{"formula": "amorphous Ti42C17N41 with one added Li atom", "case": "starting positions at the largest voids, after relaxation, mean over sites", "xc": "r2SCAN", "remark": "not checked against measurements; a learned potential made the glass", "solution energy referenced to bulk Li [eV]": -1.13}